Computed values

Crystal  Space group  Case  Method  Remark  Result
GaN (gallium(III) nitride)  -  F_{i}-Cd_{Ga} complex, charge -1, spin 1/2, about C1 symmetry, nucleus: N with 3 Ga at 1.88 to 2.02 Å and 1 Cd at 2.52 Å, with the most spin  r2SCAN on HSE06 geometries  -  quadrupolar coupling constant C_Q for nitrogen-14 4.22 MHz; net unpaired spin inside the atomic Voronoi polyhedron 0.703 electrons
AlN (aluminum nitride)  -  point defect Pt_{Al}, charge -1, spin 1, about Cs symmetry, nucleus: N with 3 Al at 1.84 to 1.85 Å and 1 Pt at 2.17 Å, 2.17 Å from the atom with the most spin  r2SCAN on HSE06 geometries  -  quadrupolar coupling constant C_Q for nitrogen-14 2.34 MHz; net unpaired spin inside the atomic Voronoi polyhedron 0.187 electrons
BN (boron nitride)  F-43m  C_{B}-C_{B} complex, charge +1, spin 1/2, about Cs symmetry, nucleus: N with 1 C at 1.42 Å and 2 B at 1.53 Å, 2.09 Å from the atom with the most spin  PBEsol on HSE06 geometries  the sign means little, as η is near 1  quadrupolar coupling constant C_Q for nitrogen-14 3.07 MHz
α-quartz silicon dioxide  -  Na_{i}-N_{O} complex, charge -1, spin 1/2, about C1 symmetry, nucleus: N with 2 Si at 1.62 to 1.63 Å and 1 Na at 2.28 Å, part of the defect, 4.49 Å from the atom with the most spin  r2SCAN on HSE06 geometries  this charge is never the stable one  quadrupolar coupling constant C_Q for nitrogen-14 1.19 MHz; net unpaired spin inside the atomic Voronoi polyhedron 0.003 electrons